{"formula": "substitutional N on an O site near the amorphous HfO2/amorphous InGaZn4O7 interface", "case": "6.7 Å deep in a-InGaZn4O7, measured from interface 1", "xc": "HSE06", "remark": "one site in one model; the glass itself may hold the carrier; includes a wider rearrangement of the stack; an unsure charge correction; its depth differs with its charge; this method missed its lab check", "(+5/-1) charge transition level above the a-InGaZn4O7 VBM [eV]": 1.89}
{"formula": "substitutional C on an O site near the amorphous Al2O3/amorphous InGaZn4O7 interface", "case": "6.6 Å deep in a-InGaZn4O7, measured from interface 1", "xc": "HSE06", "remark": "one site in one model; one charge is only metastable; the glass itself may hold the carrier; includes a wider rearrangement of the stack; this method missed its lab check", "(+2/-2) charge transition level above the a-InGaZn4O7 VBM [eV]": 2.66, "(0/-1) charge transition level above the a-InGaZn4O7 VBM [eV]": 2.80}